Computed values

MACE-MPA-0 (machine-learned potential) predicts that monoclinic Li3POSe3 [Cm, No. 8] has a G_Hill of 13.82 GPa, an aggregate Young's modulus Y (VRH) of 36.11 GPa, a νH of 0.306, a longitudinal wave velocity of the polycrystalline aggregate of 3.946 km s⁻¹, a vt (polycrystal) of 2.084 km s⁻¹ and an elastic-constant Debye temperature TD of 256.1 K.
PET-OMat-S (machine-learned potential) predicts that CaLaAuNi [Amm2] has a G_Hill of 19.31 GPa, an aggregate Young's modulus Y (VRH) of 51.04 GPa, a νH of 0.321, a longitudinal wave velocity of the polycrystalline aggregate of 3.181 km s⁻¹, a vt (polycrystal) of 1.632 km s⁻¹ and an elastic-constant Debye temperature TD of 186.4 K.
MACE-MPA-0 (machine-learned potential) predicts that Ti2MoNbRu4 [P4/mmm] has a G_Hill of 38.90 GPa, an aggregate Young's modulus Y (VRH) of 110.3 GPa, a stiffness matrix element C11 of 287.2 GPa, a stiffness matrix element C12 of 167.7 GPa, a stiffness matrix element C13 of 216.0 GPa and a stiffness matrix element C33 of 235.7 GPa.
SevenNet-0 (machine-learned potential) predicts that monoclinic Ag6CuNiIn4 [Cm, No. 8] has a G_Hill of 14.98 GPa, an aggregate Young's modulus Y (VRH) of 42.32 GPa, a largest normal-mode wavenumber at the simulation cell's Brillouin-zone center of 166.3 cm-1, a ΔE_mix vs. Amm2 Ag3CuIn2 and Amm2 Ag3NiIn2 of -3.163 meV atom⁻¹, a νH of 0.413 and a longitudinal wave velocity of the polycrystalline aggregate of 3.292 km s⁻¹.
MACE-MPA-0 (machine-learned potential) predicts that rhombohedral Ga2Al3P3As2 [R3m, No. 160] has a G_Hill of 40.34 GPa, an aggregate Young's modulus Y (VRH) of 104.4 GPa, a stiffness matrix element C11 of 148.5 GPa, a stiffness matrix element C12 of 59.34 GPa, a stiffness matrix element C13 of 47.55 GPa and a stiffness matrix element C33 of 155.8 GPa.
SevenNet-l3i5 (machine-learned potential) gives monoclinic Hf2Pt2ZnHg [C2/m, No. 12] a G_Hill of 35.56 GPa, an aggregate Young's modulus Y (VRH) of 98.64 GPa, a νH of 0.387, a longitudinal wave velocity of the polycrystalline aggregate of 3.544 km s⁻¹, a vt (polycrystal) of 1.521 km s⁻¹ and an elastic-constant Debye temperature TD of 194.4 K.
MACE-MPA-0 (machine-learned potential) gives monoclinic Be3Zn3TeSe5 [Cm, No. 8] a G_Hill of 31.15 GPa, an aggregate Young's modulus Y (VRH) of 80.28 GPa, a largest normal-mode wavenumber at the simulation cell's Brillouin-zone center of 503.7 cm-1, a ΔE_mix vs. R3m BeZnTe2 and R3m BeZnSe2 of 37.56 meV atom⁻¹, a νH of 0.288 and a longitudinal wave velocity of the polycrystalline aggregate of 4.676 km s⁻¹.
HSE06 predicts that trigonal Sc2GaAl3P6 [P31m, No. 157] has a G_Hill of 27.13 GPa, an aggregate Young's modulus Y (VRH) of 73.11 GPa, a stiffness matrix element C11 of 119.3 GPa, a stiffness matrix element C12 of 61.58 GPa, a stiffness matrix element C13 of 59.49 GPa and a stiffness matrix element C33 of 118.5 GPa.
N12 gives rhombohedral NaGeSb [R3m, No. 160] a G_Hill of 16.75 GPa, an aggregate Young's modulus Y (VRH) of 41.84 GPa, a stiffness matrix element C11 of 66.12 GPa, a stiffness matrix element C12 of 14.62 GPa, a stiffness matrix element C13 of 15.59 GPa and a stiffness matrix element C33 of 35.86 GPa.
PBEsol gives K4Na2Li2TeSe3 [Fmm2] a G_Hill of 11.96 GPa, an aggregate Young's modulus Y (VRH) of 30.46 GPa, a largest normal-mode wavenumber at the simulation cell's Brillouin-zone center of 306.8 cm-1, a ΔE_mix vs. P-4m2 K2NaLiTe2 and P-4m2 K2NaLiSe2 of 8.658 meV atom⁻¹, a νH of 0.273 and a longitudinal wave velocity of the polycrystalline aggregate of 3.635 km s⁻¹.
PBEsol gives tetragonal CuInBr4 [I-4, No. 82] a G_Hill of 5.32 GPa, an aggregate Young's modulus Y (VRH) of 12.89 GPa, a stiffness matrix element C11 of 10.52 GPa, a stiffness matrix element C12 of 2.79 GPa and a stiffness matrix element C13 of 7.49 GPa.
SevenNet-0 (machine-learned potential) predicts that trigonal CdTiTeO6 [P312, No. 149] has a G_Hill of 38.36 GPa, an aggregate Young's modulus Y (VRH) of 102.6 GPa, a stiffness matrix element C11 of 210.5 GPa, a stiffness matrix element C12 of 110.0 GPa, a stiffness matrix element C13 of 60.65 GPa and a stiffness matrix element C33 of 121.5 GPa.